First-principles data

According to r²SCAN+rVV10, 2H-MoS2 [P63/mmc] has a theoretical largest energy gap near the Fermi level of 0.858 eV and a theoretical HOMO-LUMO gap of 0.858 eV.

At the GGA-PBE level, a (1 0 0)-oriented Pt2Mo-type VNi2 surface [Immm] (d_slab = 3.8 Å) shows a mean nearest-neighbour (NN) spacing of 2.379 Å, a slab thickness between the outermost nuclei of 2.402 Å and a shortest interatomic distance d_min of 2.209 Å.

According to SevenNet-l3i5 (machine-learned potential), ordered Sn0.4Ge0.6Se0.4Te0.6 [Cm] has an average volume per atom of 28.7 A^3/atom.

According to HSE06@PBE, a (0 1 0)-oriented BeHgZnTe3 surface [Cm] (d_slab = 8.5 Å) has an E_vac − E_VBM of 5.60 eV.